ZnBe3Se4 (P-43m), Li on Be's site; derived from HSE06 and from a hydrogen-like model (on r²SCAN's band mass); depth of the dopant acceptor level from the nearest band edge 0.19 eV